First-principles data

HfO2(-111) (monoclinic, hydroxylated, terminal OH 2.3/nm², bridging OH 2.3/nm²), MoO2Cl2 adsorbed, 1.31 nm² cell by r2SCAN+rVV10 => shortest O–Hf distance between the molecule and the surface (O in the molecule, Hf in the surface) 2.17 angstrom, shortest Mo–O distance between the molecule and the surface (Mo in the molecule, O in the surface) 2.06 angstrom, shortest Cl–Hf distance between the molecule and the surface (Cl in the molecule, Hf in the surface) 2.63 angstrom, adsorption-induced elongation of the molecule's longest-stretched Mo-Cl bond 12 %, total Bader charge of the adsorbed molecule -0.19 e